Computed values

When Bi at the Sn position (Bi(Sn)) (site 3 of 3) in Sn₃Ge₂SiN₈ (Pm) (1 in 9) is calculated with GGA-PBE, the lattice constant a is 8.437 Å, the lattice constant b is 3.248 Å, the lattice constant c is 8.539 Å, the mean distance from the doped site to its 4 nearest neighbours is 2.202 Å and the change in volume per atom is 1.394 %.
We ran GGA-PBEsol on Hf substituting for Zr in ZrV2 (I41/amd) (under -1.2% of biaxial strain in the (001) plane, 25% Hf) and found that its lattice constant a is 5.068 Å, its lattice constant c is 7.417 Å, its mean distance from the doped site to its 16 nearest neighbours is 3.030 Å and its change in volume per atom is -0.276 %.
We ran PET-OMat-S+D3(BJ) (machine-learned potential) on a neutral missing Te atom (v(Te)) (site 1 of 2) in MoSTe (P-3m1) (36-atom cell, from the pure elements) and found that its formation energy is 2.4 eV.
When the (110) surface of MoTi (Pm-3m) (6.6 Å film) is calculated with WC, the work function is 4.3 eV.
We ran GGA-PBEsol on a neutral missing Si atom (v(Si)) (site 7 of 9) in GeSi₃ (P3m1) (36-atom cell) (remark: doubtful) and found that its net spin moment of the cell is 0.374 μB and its largest spin moment on one atom is 0.025 μB.
When In at the Al position (In(Al)) in TiCo₄Al (F-43m) (1 in 4) is calculated with GGA-PBEsol, the lattice constant a is 6.554 Å, the mean distance from the doped site to its 16 nearest neighbours is 2.792 Å and the change in volume per atom is 2.165 %.
When a sheet of NiTiCl6 (R3) (1 layer) is calculated with PBE+D3(BJ), the mean distance to the nearest neighbour is 2.356 Å, the height between the outermost atoms is 2.720 Å and the lattice constant a is 6.002 Å.
We ran r²SCAN on As at the S position (As(S)) in Li₃NbS₄ (P-43m) (1 in 16) and found that its net spin moment of the cell is 0.998 μB and its largest spin moment on one atom is 0.329 μB.
We ran PBE+D3(BJ) on Sb at the Se position (Sb(Se)) (site 3 of 3) in InGa₃Se₃S (P3m1) (1 in 12) and found that its lattice constant a is 3.832 Å, its lattice constant c is 15.62 Å, its mean distance from the doped site to its 3 nearest neighbours is 2.582 Å and its change in volume per atom is 0.371 %.
When a (1 1 0)-oriented RbNaTiF₆ surface (F-43m) (9.0 Å film) is calculated with HSE, the electron affinity is 3.6 eV.
We ran GGA-PBE on a neutral missing In atom (v(In)) in InGa₃Se₄ (P2₁/m) (32-atom cell) (remark: doubtful) and found that its calculated widest gap near the Fermi level is 0.863 eV.
We ran LDA on GeSc₂S₄ (I-4m2) (remark: doubtful: the gap is so narrow that the bands may be crossed or inverted) and found that its calculated smallest direct gap is 0.739 eV.